Within r2SCAN+rVV10, La3NiPd [C2/m] is found to have a ρ_calc of 7.26 g/cm³, an E_compound − E_competing phases of 33 meV atom⁻¹, a crystal binding energy relative to isolated atoms of 4.82 eV/atom and a DOS at EF of 0.79 per eV per atom.